Simulation summary

When rhombohedral LuUO4 [R-3m] is calculated with r²SCAN+U, the sizes of spin moments (with spin-orbit coupling, U) is 0.78 μB.
We ran r2SCAN on cubic Nb6AlSb [Pm-3] and found that its interband ε2 (3 eV) is 22 and its interband ε2 (5 eV) is 11.